Simulation summary

Crystal & System & Theory & Remark & ¹¹⁵In quadrupole coupling C_Q (eQV_zz/h) [MHz] & Asymmetry parameter of the nuclear quadrupole interaction \\
\hline
InGaZnO$_{4}$ in the amorphous phase & In atom (with a share of the trapped electrons; neighbours O at 2.12, 2.14, 2.27 and 2.44 Å; nearest metal In at 2.81 Å; 1.73 Å from the defect) at an O vacancy (charge 0; the missing O was bonded to 2 In and 1 Zn; nearest metals In at 1.7 Å, In at 2.0 Å, Zn at 2.6 Å, Ga at 3.4 Å and Ga at 3.7 Å) & r²SCAN & such values missed their lab check, which had only other elements; a learned potential made the glass & -357 & 0.31 \\